{"formula": "gaseous Ir(iPr-amd)(C2H4)", "case": "name: (N,N'-diisopropylacetamidinato)(ethylene)iridium", "xc": "ωB97M-V//ωB97X-D3(BJ)", "Ir 5d share of the extra electron's orbital in the relaxed anion [%]": 70, "Ir 6s share of the extra electron's orbital in the relaxed anion [%]": 21, "C 2p share of the extra electron's orbital in the relaxed anion [%]": 7, "root-mean-square radius of the extra electron's orbital in the relaxed anion [Å]": 1.5}